Compound, Space group, Functional, Density of states within about 0.2 eV of the Fermi level [states/eV per atom]
W3Co2Ni, P-3m1, LDA, 0.884